Simulation summary

Task: estimate the r²SCAN result for an In atom (bonded to 6 O; 3.70 Å from the defect) at an O vacancy (charge +2; the missing O was bonded to 2 Ga and 2 Zn; nearest metals Ga at 2.1 Å, Zn at 2.2 Å, Zn at 2.4 Å, Ga at 2.4 Å and Zn at 3.2 Å) in amorphous In-Ga-Zn-O (In:Ga:Zn = 2:1:3) (remark: such values missed their lab check, which had only other elements; a learned potential made the glass).
Answer: quadrupole coupling C_Q of ¹¹⁵In 67 MHz and field-gradient asymmetry η 0.18

Q: What does r2SCAN+rVV10 give for the band of the rock of NH2 bonded to Si (mixed with the twist of NH2 bonded to Hf and Si; the higher in wavenumber of 2 such; one mode per cell) at the reacting site after the step N-H* + N-Hf(NH2)3* → (N)2Hf(NH2)2* + NH3 (earlier: HfCl4 binds at N-H and loses Cl as HCl, then NH3 replaces the grafted group's Cl with NH2, releasing HCl (three times)) on NH2/NH-terminated β-Si3N4(0001) (6.0 NH2 nm⁻², 6.0 NH nm⁻²) (supercell cross-section 1.5 nm²) (remark: the product may have lower forms)?
A: The share of the named motion in the band is 59 %.

Task: estimate the HSE06 result for Ge on Si's site next to interstitial Cu in α-quartz SiO2 (P3221) (charge +2, spin 1/2, about C1 symmetry, nucleus: Cu with 4 O at 1.88 to 2.24 Å, part of the defect and with the most spin) (remark: not checked against measurements).
Answer: quadrupole coupling eQVzz/h of ⁶³Cu -80.4 MHz and field-gradient asymmetry η 0.68

Q: What does PBEsol on HSE06 geometries give for the (Si_Al + C_Al) complex in alpha-Al2O3 (charge +1, spin 1/2, about C3 symmetry, nucleus: Al with 6 O at 1.82 to 2.17 Å, 3.0 Å from the atom with the most spin, mean of 3 alike)?
A: The quadrupole coupling eQVzz/h of ²⁷Al is 4.90 MHz and the net spin on the atom (in its Voronoi cell) is 0.004 electrons.

Q: What does r²SCAN give for the Bi_Y defect in cubic Y2O3 (Ia-3) (Y sublattice position coordinated by 6 O atoms, mean separation 2.28 Å, total spin magnetization 0 μB (charge state -2), 1 μB (charge state -3), metastable state of the -3 defect) (remark: one charge is never the lowest (negative U); one charge would lose its carrier to a band; the host also self-traps holes; from an extrapolated curve; such barriers missed their lab check, and real ones can be far lower)?
A: The Marcus capture barrier (hole capture at charge -3) is 2.33 eV.

Q: What does a mean-field microkinetic model on rev-vdW-DF2 (worse than guessing on published processes) give for thermal ALD of Ni on Ni(111) from Ni(iPr-dad)2, then (CH3)3CNH2 (doses: 10 Pa for 2 s then 100 Pa for 10 s, with 5 s purges, iPr-dad: 1,4-diisopropyl-1,4-diazabutadiene) (remark: this model missed its lab check; the model has no sink for the precursor's carbon, so any that stays limits growth; no growth of Ni, with solid C favoured; that may be false, as this functional puts deposition too far uphill; not yet steady)?
A: The net Ni growth per cycle (300 °C) is 0.00 atoms/nm².

Task: estimate the r2SCAN+rVV10//rev-vdW-DF2 result for the surface reaction CH3C(ads) + O(ads) → CH2C(ads) + OH(ads) on Rh(100) (remark: not checked against measurements).
Answer: reaction energy (each species adsorbed separately) 0.09 eV

Task: estimate the r²SCAN result for In on Au's site in AuAl2 (Fm-3m).
Answer: Bader charge of In -2.20 e, magnetic moment of In 0 μB, relaxation volume 9.2 Å³ and shortest In-Al distance 2.75 Å

Q: What does r2SCAN+rVV10 give for a C atom (in C4H10Ga; bonded to 3 H and C; 3.0 Å above the adsorbate-free surface's top heavy atom) of reacted GaEt3 (split into C4H10Ga (on O) and C2H5 (on Ga)) on bare β-Ga2O3(010) (coverage 0.73 per nm²) (remark: the surface is metastable, as it has a lower form; other products may be lower)?
A: The bond length C-H is 1.09 Å and the bond length C-C is 1.53 Å.

Q: What does TASK on r2SCAN+rVV10 geometries give for γ-InSe (R3m) doped with Cd on 2% of the In sites (3.4×10²⁰ cm⁻³) (bulk layered crystal, periodic neutral dopants, site beside 3 Se and 1 In (upper half of its layer, along z), undoped r2SCAN+rVV10 lattice, site symmetry 3m, no SOC) (remark: not checked against measurements; another form is close in energy, and other methods may prefer it)?
A: The number of free holes per dopant is 1.

Task: estimate the RPBE//r2SCAN+rVV10 result for the etch step F2(g) → F (on a further Si) + F (on the site's own Si), with the surface's Ge-Si and Si-Ge parted (the first reaction of F2 near the Si-Si back bond of (*Ge)(*Si)SiF2; once the site has reacted with 1 F2) on (2×1) Si0.5Ge0.5(100) with one fluorine atom chemisorbed on each atom of the surface dimers (at a site with one Si that starts bonded to F at 1.59, F at 1.59, Si at 2.34 and Ge at 2.38 Å, 1.22 nm² cell) (remark: not checked against measurements; one random arrangement of the alloy).
Answer: adsorption energy before reaction (negative if bound) 0.18 eV and reaction energy (from the separated reactants to the product) -6.09 eV

Q: What does r²SCAN give for wurtzite CdSe (P63mc) with I on 2.78% of the Se sites (4.9×10²⁰ cm⁻³) (periodic array of neutral dopants, at the undoped r2SCAN+rVV10 lattice, no spin-orbit coupling) (remark: not checked against measurements)?
A: The Fermi level above the conduction band edge (undoped host with as many electrons in rigid bands) is 1.096 eV and the density of states at the Fermi level (undoped host with as many electrons in rigid bands) is 1.1e+21 per eV per cm³.

Task: estimate the r²SCAN result for a Zn atom (bonded to 4 O; to 5 O without the defect; 2.21 Å from the defect) at an O vacancy holding two H (charge 0; as two H on metals; the missing O was bonded to 2 In and 2 Zn; nearest metals In at 2.0 Å, Zn at 2.0 Å, Zn at 2.2 Å, In at 2.7 Å and Ga at 3.3 Å) in a-InGaZnO4 model prepared by cooling at 3 K/ps (remark: such values missed their lab check; a learned potential made the glass).
Answer: quadrupole coupling C_Q of ⁶⁷Zn 27.8 MHz and field-gradient asymmetry η 0.03

Task: estimate the LAK on r2SCAN geometries result for an In atom (bonded to 6 O; 3.60 Å from the defect) at an O vacancy (charge +2; the missing O was bonded to 2 In and 2 Zn; nearest metals In at 2.2 Å, Zn at 2.3 Å, Zn at 2.5 Å, In at 2.7 Å and Zn at 2.9 Å) in amorphous In-Zn-O with In:Zn = 1:1 (remark: such values missed their lab check, which had only other elements; a learned potential made the glass; includes a lasting rearrangement of the glass).
Answer: quadrupole coupling C_Q of ¹¹⁵In -184 MHz

Q: What does HSE06 (partly with r2SCAN force constants) + T-matrix and Boltzmann transport give for the K_Si defect in Si (uncharged, unpaired electrons: 1, K shifted off its ideal site) (remark: the same calculation in r2SCAN missed its lab check; leaves out scattering by the defect's spin or reorientation; from a small supercell, whose images affect the defect strongly; rough, as an atom is too loosely held to be harmonic)?
A: The threshold defect concentration (lowering the lattice thermal conductivity at 300 K by 10%) is 1.8e+18 cm⁻³ and the threshold defect concentration (lowering the lattice thermal conductivity at 300 K by 50%) is 3.2e+19 cm⁻³.

Task: estimate the HISS result for interstitial H near the interface of orthorhombic HfO2(100) on amorphous Al2O3 (1.5 Å into the orthorhombic HfO2 from interface 1, bonded to 1 Hf + 1 O at charge +1, bonded to 2 Hf at charge -1, Fermi level at the VBM of orthorhombic HfO2, against H2 molecules) (remark: one site in one model; not checked against measurements).
Answer: formation energy (charge +1) -3.57 eV and formation energy (charge -1) 5.76 eV

Task: estimate the r²SCAN result for the Li_Ba defect in rhombohedral BaTiO3 (R3m).
Answer: distance from the Li atom to its nearest neighbour, O (charge +3) 1.98 Å, displacement of the Li atom from the lattice site (charge +3) 0.60 Å, distance from the Li atom to its nearest neighbour, O (charge +2) 2.05 Å and displacement of the Li atom from the lattice site (charge +2) 0.86 Å

Task: estimate the HSE06 on r2SCAN+rVV10 geometries result for a 180° domain wall lying on (11-20) in R3c LiTaO3 (Y wall, both axes perpendicular to the polar direction strained by -1%) (remark: not checked against measurements).
Answer: barrier for the whole wall to move one step 24.4 mJ/m²

Q: What does r2SCAN+rVV10 give for the reaction F* + SiF3* → SiF4 (ligand's removal by a reducing agent's fragment; following SiF4 → SiF3* + F*; the grafted Si is bonded to three W of the surface) on bare W(110) (1.13 nm² cell) (remark: the saddle covers only part of the step)?
A: The zero-point correction to the activation barrier is -0.01 eV.

Task: estimate the r²SCAN result for HfO2:Gd (Pca2₁, 6.25% cation-site substitution, 1.56% of O sites vacant for charge balance) (film orientation (001), biaxial strain 0%, one Hf30Gd2O63 SQS, switching path: uniform, polar ↔ spacer layer swap) (remark: not checked against measurements).
Answer: switching barrier 43.8 meV per formula unit, energy of the reversed state relative to the start, with the dopants left in place 18.6 meV per formula unit and spontaneous polarization (half the charge switched along c) 46.8 μC/cm²

Q: What does r²SCAN give for the fcc Al Σ3(112)[1-10] symmetric tilt GB with F solute (taking the place of aluminum atoms, 2.56 solute atoms per square nanometre)?
A: The shortest F-Al distance is 1.85 Å and the expansion normal to the boundary, relative to the clean one is -0.09 Å.

Q: What does r²SCAN give for an O atom (bonded to 2 Ga and 2 Zn; 2.94 Å from the defect) at an O vacancy (charge 0; the missing O was bonded to 1 In, 2 Ga and 1 Zn; nearest metals Ga at 1.5 Å, Zn at 1.8 Å, In at 2.3 Å, Ga at 2.8 Å and Zn at 3.1 Å) in amorphous In-Ga-Zn-O (In:Ga:Zn = 1:4:1) (remark: such values missed their lab check; a learned potential made the glass)?
A: The quadrupole coupling C_Q of ¹⁷O is 4.58 MHz and the field-gradient asymmetry η is 0.58.

Task: estimate the HSE06 result for the Ni_Ti defect in anatase TiO2 (charge -2, spin 1, about D2d symmetry, nucleus: O with 2 Ti at 1.83 to 1.91 Å and 1 Ni at 2.01 Å, 2.01 Å from the atom with the most spin, mean of 4 alike).
Answer: principal ¹⁷O hyperfine value (smallest in size) -19.8 MHz, principal ¹⁷O hyperfine value (middle in size) -20.1 MHz, principal ¹⁷O hyperfine value (largest in size) -28.8 MHz and core-polarization part of the isotropic ¹⁷O hyperfine coupling 1.52 MHz

Q: What does r²SCAN give for a Si dangling bond (backed by two Si and one O) near the interface of HfSiO4 on Si(001) (0.7 Å into the Si from interface 1, the upper (001) face of Si against HfSiO4, total charge +1, reaction: Si-H → bare Si + H in a nearby bond) (remark: one path at one site in one model; the same calculation in HSE06 missed its lab check)?
A: The reverse barrier is 0.80 eV.